HSE06 on r²SCAN geometries gives an In atom (bonded to 6 O; 3.89 Å from the defect) at interstitial H (charge -1; as a hydroxyl; nearest metals In at 2.9 Å, In at 2.9 Å, In at 2.9 Å, In at 3.0 Å and In at 3.0 Å) in amorphous In2O3 (remark: such values missed their lab check, which had only other elements; a learned potential made the glass; it may ionize in a larger cell; metals trap two of the electrons, and in HSE06 such forms are almost never as stable as charge +1; includes a lasting rearrangement of the glass; the sign means little, as η is near 1) a C_Q(¹¹⁵In) of -290 MHz.
DFT (r2SCAN) gives the 24 In atoms in non-crystalline In–Ga–Zn oxide with [In]:[Ga]:[Zn] = 2:1:3 (defect-free, quenched sample 2) (remark: not checked against measurements; a learned potential made the glass) an initial-state In 1s core-electron binding energy (CEBE) relative to the mean of all In atoms, averaged across the 15 with bonds to 5 O of -0.06 eV and an initial-state In 1s core-electron binding energy (CEBE) relative to the mean of all In atoms, averaged across the 8 with bonds to 6 O of 0.06 eV.
optB88-vdW//rev-vdW-DF2 gives RhF3 in #167 (remark: not checked against measurements) a Gibbs energy of formation, harmonic approximation, 200 °C, F2 pressure 1 bar, from solid Rh of -1.375 eV/atom, a Gibbs energy of formation, harmonic approximation, 300 °C, F2 pressure 1 bar, from solid Rh of -1.311 eV/atom and a Gibbs energy of formation, harmonic approximation, 400 °C, F2 pressure 1 bar, from solid Rh of -1.249 eV/atom.
rev-vdW-DF2 gives CHCOH on the (111) surface of copper (remark: this method missed its lab check) an adsorption energy E_ads (negative = bound) of -1.96 eV and a formation energy E_f with respect to gaseous CH4, H2O and H2 of 3.54 eV.